* Ni$_6$FeMn (P4/mmm, #123), uniaxial strain ∥ [001]: +3%: r2SCAN electronic density of states near the Fermi level (within about 0.2 eV) 0.464 states/eV per atom, electron spin polarization in an energy window around E$_F$ -39.83 %, largest atomic spin magnetic moment 3.532 μB
* CdNiPt$_2$ (C2/m, #12), under biaxial strain of +1% in the (010) plane, other dimensions fixed: MACE-MPA-0 (machine-learned potential) E$_{strained}$ − E$_{unstrained}$ 3.596 meV/atom, average in-plane stress (tensile positive) 3.622 GPa
* MoSTe (P-3m1, #164): PBE+D3(BJ) atomic volume 20.5 Å3/atom
* In$_2$CdPdLi$_4$ (R3m, #160): PBE enthalpy of formation -0.39 eV per atom
* SnSi7 (Amm2), +2% biaxial strain in the (001) plane: PBEsol (remark: doubtful: differences from other cells or methods may come from unequal k-meshes, smearings or other settings; without LO-TO splitting) ω$_{max}$(Γ) 468 cm^-1
* Sr2InNbO6 (Amm2): PBE mass density 5.517 g/cm³, mean NN distance 2.097 Å, a 8.237 Å, lattice constant b 5.875 Å, c-axis length 5.958 Å, mean Sr-site bond distance (CN = 3) 2.657 Å
* As$_2$O$_5$ (Fdd2, #43), under biaxial strain of +2.4% in the (100) plane, other dimensions fixed: PBEsol E$_{strained}$ − E$_{unstrained}$ 1.885 meV/atom, average in-plane stress (tensile positive) 1.134 GPa
* W$_2$MgCaS$_8$ (I-4, #82): PET-OMAD-S (machine-learned potential) atomic volume 22.1 Å3/atom